Crystal, Space group, Method, Result
ZnBeGe2N4, I-4, DFT (r2SCAN), rms displacement along one axis at 0 K (Zn) 0.038 Å; rms displacement along one axis at 0 K (Be) 0.060 Å; rms displacement along one axis at 0 K (Ge) 0.032 Å; rms displacement along one axis at 0 K (N) 0.048 Å
Ba3MgSb2O9, P-3m1, DFT (r2SCAN), rms displacement along one axis at 0 K (Ba) 0.034 Å; rms displacement along one axis at 0 K (Mg) 0.051 Å; rms displacement along one axis at 0 K (Sb) 0.028 Å; rms displacement along one axis at 0 K (O) 0.058 Å
Ba3GaO4F, I4/mcm, DFT (r2SCAN), rms displacement along one axis at 0 K (Ba) 0.039 Å; rms displacement along one axis at 0 K (Ga) 0.038 Å; rms displacement along one axis at 0 K (O) 0.068 Å; rms displacement along one axis at 0 K (F) 0.069 Å
Cu3PSe3S, Cm, DFT (r2SCAN), rms displacement along one axis at 0 K (Cu) 0.053 Å; rms displacement along one axis at 0 K (P) 0.047 Å; rms displacement along one axis at 0 K (Se) 0.042 Å; rms displacement along one axis at 0 K (S) 0.051 Å
Heusler Cu2MnIn, -, DFT (r2SCAN), rms displacement along one axis at 0 K (Cu) 0.051 Å; rms displacement along one axis at 0 K (Mn) 0.046 Å; rms displacement along one axis at 0 K (In) 0.040 Å
Mn2PS6, P-31m, r2SCAN+rVV10, rms displacement along one axis at 0 K (Mn) 0.041 Å; rms displacement along one axis at 0 K (P) 0.048 Å; rms displacement along one axis at 0 K (S) 0.048 Å
Li2EuGeS4, I-42m, DFT (r2SCAN), rms displacement along one axis at 0 K (Li) 0.095 Å; rms displacement along one axis at 0 K (Eu) 0.040 Å; rms displacement along one axis at 0 K (Ge) 0.040 Å; rms displacement along one axis at 0 K (S) 0.054 Å
BaYAgTe2Se, Cmcm, r2SCAN+rVV10, rms displacement along one axis at 0 K (Ag) 0.048 Å; rms displacement along one axis at 0 K (Ba) 0.041 Å; rms displacement along one axis at 0 K (Y) 0.042 Å; rms displacement along one axis at 0 K (Te) 0.039 Å; rms displacement along one axis at 0 K (Se) 0.043 Å
Rb2NiF6, Fm-3m, r2SCAN+U, rms displacement along one axis at 0 K (Rb) 0.052 Å; rms displacement along one axis at 0 K (Ni) 0.044 Å; rms displacement along one axis at 0 K (F) 0.069 Å
Fr2SrV4O12, P4/mmm, r2SCAN+U, rms displacement along one axis at 0 K (Fr) 0.040 Å; rms displacement along one axis at 0 K (Sr) 0.043 Å; rms displacement along one axis at 0 K (V) 0.041 Å; rms displacement along one axis at 0 K (O) 0.071 Å
LaRh(BO3)2, R-3, DFT (r2SCAN), rms displacement along one axis at 0 K (La) 0.036 Å; rms displacement along one axis at 0 K (Rh) 0.031 Å; rms displacement along one axis at 0 K (B) 0.052 Å; rms displacement along one axis at 0 K (O) 0.058 Å
Cd2OSe, I-42d, DFT (r2SCAN), rms displacement along one axis at 0 K (Cd) 0.045 Å; rms displacement along one axis at 0 K (O) 0.058 Å; rms displacement along one axis at 0 K (Se) 0.046 Å
KZn4AsP2, R-3m, DFT (r2SCAN), rms displacement along one axis at 0 K (K) 0.062 Å; rms displacement along one axis at 0 K (Zn) 0.053 Å; rms displacement along one axis at 0 K (As) 0.048 Å; rms displacement along one axis at 0 K (P) 0.052 Å
G-phase Hf6Ni16Ge7, -, DFT (r2SCAN), rms displacement along one axis at 0 K (Hf) 0.030 Å; rms displacement along one axis at 0 K (Ni) 0.040 Å; rms displacement along one axis at 0 K (Ge) 0.037 Å
SrCo3(PO4)3, Imma, r2SCAN+U, rms displacement along one axis at 0 K (Sr) 0.042 Å; rms displacement along one axis at 0 K (Co) 0.040 Å; rms displacement along one axis at 0 K (P) 0.039 Å; rms displacement along one axis at 0 K (O) 0.056 Å
double perovskite Sr2LuRuO6, -, DFT (r2SCAN), rms displacement along one axis at 0 K (Sr) 0.042 Å; rms displacement along one axis at 0 K (Lu) 0.028 Å; rms displacement along one axis at 0 K (Ru) 0.029 Å; rms displacement along one axis at 0 K (O) 0.059 Å